[r²SCAN] rhombohedral LiCaMg3B3N6 [No. 166] (remark: doubtful: the cell and its end members may not have kept one structure): energy of mixing from LiCa4B3N6 and LiMg4B3N6 in the Im-3m structure = -27.75 meV/atom
[LDA] rhombohedral LiCa3MgB3N6 [No. 166] (remark: doubtful: it includes the strain energy of another functional's geometry): energy of mixing from LiCa4B3N6 and LiMg4B3N6 in the Im-3m structure = -8.236 meV/atom